Simulation summary

[r2SCAN on r2SCAN+rVV10 geometries] clean NiSi(010) surface (indexed in Pnma with b as the shortest axis), intact adsorbed HNEtMe, coverage 0.89 × 10¹⁴ cm⁻² (remark: the thin slab distorts; the surface is metastable, as it has a lower form): post-adsorption work function φ = 3.63 eV
[r2SCAN on r2SCAN+rVV10 geometries] O(2×2)/Ru(0001) surface with hcp-site O at 1/4 ML coverage, intact adsorbed HfCp(NMe2)3, coverage 0.99 × 10¹⁴ cm⁻²: post-adsorption work function φ = 3.74 eV
[r2SCAN on r2SCAN+rVV10 geometries] bare, unpassivated (110) RuAl, intact adsorbed Sn(NMe2)4, coverage 1.00 × 10¹⁴ cm⁻² (remark: partly dissociated, with a bond stretched by over 18%; at best metastable, as a reacted form is lower): post-adsorption work function φ = 3.71 eV
[r2SCAN on r2SCAN+rVV10 geometries] pristine Mo(110), adsorbed product of the step WCl5 → WCl4* + Cl*, coverage 0.89 × 10¹⁴ cm⁻² (remark: the product may have lower forms): post-adsorption work function φ = 4.45 eV
[r2SCAN on r2SCAN+rVV10 geometries] pristine C54 TiSi₂(001), reacted trisilylamine (split into H8NSi3 (on Si and Ti) and H (on Si and Ti)), coverage 0.64 × 10¹⁴ cm⁻² (remark: the thin slab distorts; the surface is metastable, as it has a lower form; other products may be lower): post-adsorption work function φ = 3.95 eV
[r2SCAN on r2SCAN+rVV10 geometries] pristine Rh(111), reacted SiH(NMe2)3 (split into C6H18N3Si (on Rh) and H (on Rh)), coverage 1.01 × 10¹⁴ cm⁻² (remark: other products may be lower): post-adsorption work function φ = 3.51 eV
[r2SCAN on r2SCAN+rVV10 geometries] Ir(111), with a quarter layer of O in fcc hollows (2×2), intact adsorbed SiMe3Cl, coverage 0.98 per nm² (remark: at best metastable, as a reacted form is lower): post-adsorption work function φ = 4.45 eV
[r2SCAN on r2SCAN+rVV10 geometries] bare, unpassivated (110) NiAl, intact adsorbed SiH2Cl2, coverage 1.08 × 10¹⁴ cm⁻² (remark: partly dissociated, with a bond stretched by over 18%): post-adsorption work function φ = 4.96 eV
[r2SCAN on r2SCAN+rVV10 geometries] pristine W(110), intact adsorbed trisilylamine, coverage 0.88 × 10¹⁴ cm⁻² (remark: partly dissociated, with a bond stretched by over 18%; at best metastable, as a reacted form is lower): post-adsorption work function φ = 4.65 eV
[r2SCAN on r2SCAN+rVV10 geometries] Si-terminated bare CoSi₂(111) surface (outermost trilayer Si-Co-Si), intact adsorbed Hf(NMe2)4, coverage 0.91 × 10¹⁴ cm⁻²: post-adsorption work function φ = 3.31 eV
[r2SCAN on r2SCAN+rVV10 geometries] bare TiN(100), intact adsorbed SiMe3(OEt), coverage 0.86 per nm²: post-adsorption work function φ = 2.03 eV
[r2SCAN on r2SCAN+rVV10 geometries] bare Co(0001), adsorbed product of the step aniline → NHPh* + H* (aniline dissociates at a bond to H), coverage 1.19 per nm² (remark: the product may have lower forms): post-adsorption work function φ = 3.71 eV